Within DFT-r2SCAN, ordered Mg0.25Zn0.75Te (space group Amm2) ((001) in-plane biaxial strain of +1.5%, no out-of-plane cell relaxation) is found to have a mean distance to the nearest neighbour of 2.692 Å, a shortest distance from Zn to its first shell of neighbours of 2.666 Å and a longest distance from Zn to its first shell of neighbours of 2.714 Å.
Ti2CN (space group R-3m) (+3% biaxial strain in the (0001) plane, other dimensions held) was studied in DFT-PBEsol, where its mean distance to the nearest neighbour equals 2.165 Å, its shortest distance from Ti to its first shell of neighbours equals 2.163 Å and its longest distance from Ti to its first shell of neighbours equals 2.171 Å.
Within DFT-PBEsol, CoPt2Si6 (space group I4/mmm) (+4.5% shear strain between [100] and [001]) is found to have a mean distance to the nearest neighbour of 2.384 Å, a shortest distance from Co to its first shell of neighbours of 2.321 Å and a longest distance from Co to its first shell of neighbours of 2.345 Å.
Within PBE+D3(BJ), 3R-WS2 (space group R3m) ((0001) in-plane biaxial strain of -3.6%, no out-of-plane cell relaxation) is found to have a mean distance to the nearest neighbour of 2.385 Å, a shortest distance from W to its first shell of neighbours of 2.384 Å and a longest distance from W to its first shell of neighbours of 2.385 Å.
Within DFT-r2SCAN, hafnium nickel germanide (Hf4Ni7Ge6) (space group Im-3m) ((001) in-plane biaxial strain of +4.5%, no out-of-plane cell relaxation) is found to have a mean distance to the nearest neighbour of 2.569 Å, a shortest distance from Ni to its first shell of neighbours of 2.463 Å and a longest distance from Ni to its first shell of neighbours of 2.604 Å.
Pt3Pd4NiSi8 (space group Pm) (+3% uniaxial strain along [100], other dimensions held) was studied in DFT (LDA), where its mean distance to the nearest neighbour equals 2.404 Å, its shortest distance from Pt to its first shell of neighbours equals 2.380 Å and its longest distance from Pt to its first shell of neighbours equals 2.923 Å.
Within DFT-PBE, lutetium scandium tantalum oxide (LuScTa2O8) (space group P2) ((001) in-plane biaxial strain of +1.6%, no out-of-plane cell relaxation) is found to have a mean distance to the nearest neighbour of 1.988 Å, a shortest distance from O to its first shell of neighbours of 1.912 Å and a longest distance from O to its first shell of neighbours of 2.314 Å.
zirconium chloride (ZrCl3) (space group P63/mcm) ((10-10) in-plane biaxial strain of -3.6%, no out-of-plane cell relaxation) was studied in PBE+D3(BJ), where its mean distance to the nearest neighbour equals 2.523 Å, its shortest distance from Zr to its first shell of neighbours equals 2.519 Å and its longest distance from Zr to its first shell of neighbours equals 2.527 Å.
Within DFT-r2SCAN, VO (space group Pm-3m) (on the lattice of NbO) is found to have a mean distance to the nearest neighbour of 2.109 Å and a mean distance from the V site to its 4 nearest neighbours of 2.109 Å.
Within rev-vdW-DF2, Sn2Si6C5Ge3 (space group P3m1) (under +3% shear between [1-100] and [0001]) is found to have a mean distance to the nearest neighbour of 2.064 Å, a shortest distance from Si to its first shell of neighbours of 1.900 Å and a longest distance from Si to its first shell of neighbours of 2.437 Å.
Within DFT-PBE, the Al-Ag compound AlAg (space group R-3m) (using the AlCu cell parameters) is found to have a mean distance to the nearest neighbour of 2.610 Å and a mean distance from the Ag site to its 12 nearest neighbours of 2.696 Å.
Within rev-vdW-DF2, InBNAs (space group P3m1) (on the lattice of InBNP) is found to have a mean distance to the nearest neighbour of 2.095 Å and a mean distance from the As site to its 3 nearest neighbours of 2.025 Å.
the Ir-Ag-Cu-Al compound Ir3AgCu4Al8 (space group Cm) ((100) in-plane biaxial strain of +1%, no out-of-plane cell relaxation) was studied in DFT-PBE, where its mean distance to the nearest neighbour equals 2.518 Å, its shortest distance from Al to its first shell of neighbours equals 2.454 Å and its longest distance from Al to its first shell of neighbours equals 3.168 Å.
ordered ZnSe0.5Te0.5 (space group P-4m2) (uniaxial strain ∥ [110]: +2%, transverse dimensions constant) was studied in DFT-PBE, where its mean distance to the nearest neighbour equals 2.571 Å, its shortest distance from Te to its first shell of neighbours equals 2.659 Å and its longest distance from Te to its first shell of neighbours equals 2.659 Å.
Within DFT-PBEsol, W2TeCrO12 (space group Pmmm) (on the lattice of W2TeMoO12) (remark: doubtful) is found to have a mean distance to the nearest neighbour of 1.879 Å and a mean distance from the Cr site to its 6 nearest neighbours of 1.863 Å.
A sheet of FeBr2 (+3% biaxial strain in its plane) was studied in DFT-PBEsol, where its mean distance to the nearest neighbour equals 2.597 Å, its height between the outermost atoms equals 2.899 Å, its shortest distance from Fe to its first shell of neighbours equals 2.597 Å and its longest distance from Fe to its first shell of neighbours equals 2.597 Å.